Computed values

Formula	Space group	Method	Remark	Result
CaZrF6 (calcium zirconium fluoride)	R-3	r2SCAN+rVV10	-	magnetic moment per atom 0.00 μB/atom
CaAl2ThO6 (calcium aluminum thorium oxide)	P2_1/m	DFT-r2SCAN	-	formation energy from the elements -3.56 eV atom⁻¹
Cs3Pb2I2Br5	I4/mmm	DFT-HSE06	-	theoretical band-gap energy 2.52 eV
SrCo2SiP	I4mm	r2SCAN+rVV10	the magnetic order is undecided	magnetic moment per atom 0.00 μB/atom